First-principles data

[PET-MAD-S 1.6+D3(BJ) (machine-learned potential)] CsHg2TlTe2Se2 (space group C2): cell volume per atom = 38 Å³ per atom
[hybrid DFT (HSE06)] Fe9Ge (space group C2/m), (010) surface, 4.0 Å film (remark: doubtful: it includes the strain energy of another functional's geometry): surface energy per unit area = 1.9 J m-2
[MS0] Ge2MnTe4 (space group R-3m), Bi-for-Mn substitution (BiMn), 1 of 4 replaced: mean density of states in a window of roughly ±0.4 eV centred on EF = 0.392 states/eV per atom, electron spin polarization in an energy window around EF = 39.93 %, net μ_spin per cell = 10.39 μB, maximum local spin moment = 3.933 μB
[DFT (r2SCAN)] ScInAl6N8 (space group P3m1), neutral N monovacancy (VN) (site 4 of 8), 48-atom supercell (remark: doubtful: the moment doesn't fit the electron count, so bands are partly filled on this k-mesh): net μ_spin per cell = 0.625 μB, maximum local spin moment = 0.030 μB
[DFT (r2SCAN)] Ru6Pt (space group R-3m), (0001) surface, 15.4 Å film: work function φ = 5.1 eV
[optPBE-vdW] TiNb7 (space group I4/mmm), Ta-for-Nb substitution (TaNb) (site 2 of 3), 1 of 28 replaced: mean density of states in a window of roughly ±0.4 eV centred on EF = 1.536 states/eV per atom
[DFT (LDA)] CoAl12 (space group Im-3), (001)-oriented surface, 3.7 Å slab: work function φ = 4.2 eV
[r2SCAN+rVV10] CaY3Pt8 (space group P3m1), Ir substituting for Pt (site 2 of 4), 1 in 24: mean density of states in a window of roughly ±0.4 eV centred on EF = 0.594 states/eV per atom
[TM] W2TiSi2C5 (space group P3m1), Sb-for-Si substitution (SbSi) (site 2 of 2), 1 of 8 replaced (remark: doubtful: it includes the strain energy of another functional's geometry): substitution energy = 2.4 eV
[DFT (PBEsol)] SnGe3Si2N8 (space group C2/m), neutral Si on the Ge site (SiGe) (6-fold site), supercell size: 28 atoms, reference: pure elements: E_f = -2.4 eV
[vdW-DF2] lutetium pyrogermanate (space group C2/m), (110)-oriented surface, 16.1 Å slab (remark: doubtful: it includes the strain energy of another functional's geometry): surface energy per unit area = 0.9 J m-2
[DFT (r2SCAN)] InAl5P3Sb3 (space group P3m1), neutral P on the Al site (PAl) (site 4 of 5), 48-atom supercell: mean radial displacement of the defect's first coordination shell (positive outward) = 0.026 Å, largest displacement magnitude among host-lattice atoms = 0.071 Å
[PBEsol+DMFT] CrW5B8 (space group C2): highest long-lived on-site d-electron moment in the paramagnetic (PM) phase = 0.530 μB, maximum instantaneous local moment of a d shell = 2.000 μB, quasiparticle mass enhancement = 1.171
[sX-LDA] BiSeBr (space group P3m1), sheet, 2 layers (remark: doubtful): E_vac − E_VBM = 6.5 eV
[LAK] Ca3Hf2ZrAs6 (space group C2/m): mean density of states in a window of roughly ±0.4 eV centred on EF = 0.109 states/eV per atom
[DFT (PBEsol)] Hg2GePbP4 (space group I-4): cell volume per atom = 24 Å³ per atom
[r2SCAN+SOC] Mo3Se3I (space group R-3), neutral I-on-Mo antisite, 28-atom cell: mean density of states in a window of roughly ±0.4 eV centred on EF = 0.375 states/eV per atom
[r2SCAN+D3(BJ)] BaSrGa2Al2 (space group P4mm), Ge-for-Ga substitution (GeGa) (site 1 of 2), 1 of 8 replaced (remark: doubtful: it includes the strain energy of another functional's geometry): substitution energy = 0.0 eV
[DFT (LDA)] chalcopyrite cadmium silicon arsenide: cell volume per atom = 23 Å³ per atom
[LDA+U] plutonium tribromide (space group Cmcm), 2D slab, 1-layer: maximum local spin moment = 5.097 μB
[r2SCAN+D3(BJ)-ATM] SrAg2Te2 (space group C2/c), (001)-oriented surface, 13.5 Å slab: surface energy per unit area = 0.2 J m-2
[DFT (PBEsol)] Ti2Ni3Cu3 (space group R32): cell volume per atom = 12 Å³ per atom
[vdW-DF3-opt2] BaSrNiH4 (space group Cmcm): E_mix (ref. Sr2NiH4 and Ba2NiH4, both I4/mmm) = 8.248 meV atom⁻¹
[r2SCAN+rVV10] TiCoNi2Al4 (space group P4/mmm): mean density of states in a window of roughly ±0.4 eV centred on EF = 0.532 states/eV per atom
[SOGGA] La5IrGa2 (space group Pbam): mean density of states in a window of roughly ±0.4 eV centred on EF = 1.112 states/eV per atom
[DFT (PBEsol)] MgAg2Cu, thin film exposing the (110) face, with a thickness of about 11 Å: work function φ = 4.3 eV
[r2SCAN+SOC] Y2SbTe (space group P4/mmm), (110)-oriented surface, 15.3 Å slab (remark: doubtful): mean density of states in a window of roughly ±0.2 eV centred on EF = 0.413 states/eV per atom
[mBEEF] HfZr3P4 (space group Pm-3m), As-for-P substitution (AsP) (next to 2 Hf and 4 Zr), 1 of 16 replaced: mean density of states in a window of roughly ±0.4 eV centred on EF = 0.441 states/eV per atom
[r2SCAN+D3(BJ)] orpiment (arsenic trisulfide) (space group P21/c), Sb-for-S substitution (SbS) (site 1 of 3), 1 of 24 replaced: substitution energy = 1.4 eV
[DFT (PBEsol)] Ti2TlC MAX phase: mean density of states in a window of roughly ±0.4 eV centred on EF = 0.369 states/eV per atom
[DFT (r2SCAN)] Pt2Pd7 (space group P-62m), (10-10)-oriented surface, 19.7 Å slab: computed energy gap = 0.0 eV
[hybrid DFT (HSE06)] In2Ga3As2Sb3 (space group Imm2), (100)-oriented surface, 4.3 Å slab: E_vac − E_CBM = 3.9 eV